Task: estimate the r2SCAN result for Ce2YNi2Si2 (cerium yttrium nickel silicide) in R-3m, no. 166.
Answer: mean Ce Bader volume 20.7 Å3, mean Y Bader volume 15.2 Å3, mean Ni Bader volume 17.0 Å3 and mean Si Bader volume 19.9 Å3

Task: estimate the r2SCAN result for PtAuZn2 intermetallic in P4/mmm, no. 123.
Answer: mean Pt Bader volume 18.5 Å3, mean Au Bader volume 19.4 Å3 and mean Zn Bader volume 10.9 Å3

Q: What does r2SCAN give for BaLa2Si6 (barium lanthanum silicide) in P6/mmm, no. 191?
A: The mean Ba Bader volume is 24.7 Å3, the mean La Bader volume is 23.6 Å3 and the mean Si Bader volume is 22.2 Å3.

Task: estimate the r2SCAN result for La3In2Sn intermetallic in P-3m1, no. 164.
Answer: mean La Bader volume 26.0 Å3, mean In Bader volume 34.7 Å3 and mean Sn Bader volume 38.5 Å3

Q: What does r2SCAN give for Rh8Zn intermetallic in I4/mmm, no. 139?
A: The mean Rh Bader volume is 14.2 Å3 and the mean Zn Bader volume is 10.5 Å3.

Task: estimate the r2SCAN result for Sr2PtSn2 intermetallic in C2/m, no. 12.
Answer: mean Sr Bader volume 20.7 Å3, mean Pt Bader volume 31.7 Å3 and mean Sn Bader volume 35.2 Å3

Q: What does r2SCAN give for Ca2Al3Si4 (calcium aluminum silicide) in Cmc21, no. 36?
A: The mean Ca Bader volume is 13.6 Å3, the mean Al Bader volume is 14.0 Å3 and the mean Si Bader volume is 24.6 Å3.

Task: estimate the r2SCAN+rVV10 result for Ga2S3 (gallium sulfide) in Cm, no. 8.
Answer: mean Ga Bader volume 12.4 Å3 and mean S Bader volume 28.9 Å3